HfZrO4 in No. 7, complex formed by a lanthanum dopant on a hafnium site and a titanium dopant on a hafnium site, polar orthorhombic phase, Hf and Zr in alternate (001) planes, charge 0, spin 1/2, about C1 symmetry, nucleus: Ti with 7 O at 1.86 to 2.40 Å, part of the defect, 2.16 Å from the atom with the most spin / DD-PBE0 on HSE06 geometries (remark: transition-metal guests' couplings missed their lab check; a lower, rearranged state exists; the orbital term is left out, and may be large) / ⁴⁷Ti anisotropic hyperfine coupling b (A∥ = a + 2b) 0.21 MHz
clean Ni(111) single-crystal surface, ordered monolayer of the phosphonic acid C6H7O3P (R-PO(OH)2 → RPO3H* + ½ H2, R = phenyl), 3.85 molecules per nm², 2 per cell / optB88-vdW on rev-vdW-DF2 geometries (remark: not checked against measurements) / reaction energy per molecule relative to the uncoated surface and gas-phase molecules (negative = favorable) -2.12 eV
adsorbed SiH3SiHSiH3 on the silicon-terminated (10-12) surface of TaSi2 already bearing 3.9 N(CH3)2 per square nanometer, 1.53 nm² cell / rev-vdW-DF2 (remark: the layer rearranges into a higher form than its reference, and a lower one may exist; an adsorbed state may be short-lived) / nearest surface Ta distance from adsorbate Si 2.63 Å / shortest Si-Si bond length at the adsorbate/surface interface 2.43 Å / nearest surface Ta distance from adsorbate H 1.89 Å / length of the longest Si-H bond within the adsorbed species 1.70 Å / d_max(Si-Si) within the adsorbate 2.55 Å
non-polar orthorhombic (Pbcn) Hf0.5Zr0.5O2, clamped to the polar phase's (011) plane at +3% biaxial strain, in its own lowest orientation, one quasi-random Hf16Zr16O64 cell / LDA (remark: not checked against measurements) / ΔE vs. polar Pca21 film 122.1 meV per formula unit